When an N dangling bond (backed by two Si) with added F near the interface of Si3N4 on the polar faces of Al0.25Ga0.75N (4.6 Å into the amorphous Si3N4 from interface 2, the N face, (000-1), of Al0.25Ga0.75N against Si3N4) is calculated with HSE06 hybrid DFT (remark: one site in one model; shallow levels aren't counted; a lower structure may be missing; the passivant doesn't stay bonded at the defect; the defect moves or rebonds away from this site; a nearby site is lower; a lower state of another sort isn't counted; the carrier is trapped on other atoms nearby), the stable charge with the Fermi level at the VBM of Al0.25Ga0.75N is 1 e and the stable charge with the Fermi level at the CBM of Al0.25Ga0.75N is -2 e.